DFT results

At the r2SCAN molecular dynamics level, a recoiling N atom in GaN (P63mc, hexagonal) (wurtzite structure, bonded to 4 Ga, 192-atom cell at 0 K, kicked along [0.11 0.08 -0.19 -1], 10° from pointing at a bonded neighbour, on a line that passes 0.3 Å from the Ga atom 1.9 Å ahead) shows a greatest distance of the primary recoil atom from its original site for an initial kinetic energy of 11.9 eV of 1.31 Å, a greatest distance of the primary recoil atom from its original site for an initial kinetic energy of 14.3 eV of 1.38 Å, a greatest distance of the primary recoil atom from its original site for an initial kinetic energy of 17.2 eV of 1.43 Å, a greatest distance of the primary recoil atom from its original site for an initial kinetic energy of 20.6 eV of 1.52 Å, a greatest distance of the primary recoil atom from its original site for an initial kinetic energy of 24.8 eV of 1.85 Å and a greatest distance of the primary recoil atom from its original site for an initial kinetic energy of 29.7 eV of 3.19 Å.
At the r2SCAN molecular dynamics level, a recoiling N atom in BN (hexagonal BN structure, bonded to 3 B, 192-atom cell at 0 K, at r2SCAN+rVV10's lattice, kicked about 3° off [10-10], 57° from pointing at a bonded neighbour, on a line that passes 0.1 Å from the B atom 2.9 Å ahead) shows a greatest distance of the primary recoil atom from its original site for an initial kinetic energy of 32.6 eV of 2.81 Å and a greatest distance of the primary recoil atom from its original site for an initial kinetic energy of 35.7 eV of 2.83 Å.